First-principles data

Within GGA-PBEsol, Zn2Sn2Bi3As [C2] is found to have a ΔHf of 0.1 eV per atom.

Fe3RuPt4 [I4/mmm] was studied in GGA-PBEsol (remark: not the ground state), where its ΔHf equals -0.1 eV per atom.

Within HSE06, TaTiCN [P-6m2] (remark: doubtful: it includes the strain energy of another functional's geometry) is found to have a ΔHf of -0.8 eV per atom.

AcZn2PN4 [I-42m] was studied in PET-MAD-S 1.6+D3(BJ) (machine-learned potential), where its ΔHf equals -0.9 eV per atom.